DFT results

rev-vdW-DF2 gives Pb4SSeTe2 (Pm) a theoretical smallest direct gap of 0.442 eV.

GFN1-xTB (tight binding) predicts that In3Ga2P5 (R3m) (+0.75% uniaxial strain along [11-20]) has an average volume per atom of 24.7 A^3/atom.